First-principles data

Within HISS, a (100)-oriented slab of MoTa3 (thickness ≈ 9 Å, indexed as {110} in the underlying cubic cell, V substituted for the outermost Mo) is found to have a computed band gap of 0.00 eV. The (11-20) surface of HgGe2S2 (R-3m) (7.1 Å film) was studied in DFT-PBEsol, where its computed band gap equals 0.00 eV. Within DFT-HSE06, a (001) slab of InSe3Sn (No. 2) (21.6 Å slab) is found to have a computed band gap of 0.00 eV. Within HSE12s, F6InMoZn (No. 149) is found to have a computed band gap of 4.02 eV.